When the simple cubic Po(311) surface (11.9 Å film) is calculated with r2SCAN, the average nearest-neighbor distance is 3.148 Å, the slab thickness between the outermost nuclei is 10.25 Å and the closest atom–atom distance is 3.067 Å.
We ran r2SCAN on the (100) surface of Mo2RuNi (I4/mmm) (5.7 Å film) and found that its average nearest-neighbor distance is 2.606 Å, its slab thickness between the outermost nuclei is 3.688 Å and its closest atom–atom distance is 2.576 Å.